* Tl2ReCl2Br4 (001) (C2/m, no. 12), 11.8 Å thick layer: HSE06 hybrid DFT (remark: not the ground state) mean nearest-neighbor separation 2.627 angstrom, distance between the top and bottom atomic planes of the slab 9.055 angstrom, minimum atomic pair distance r_min 2.344 angstrom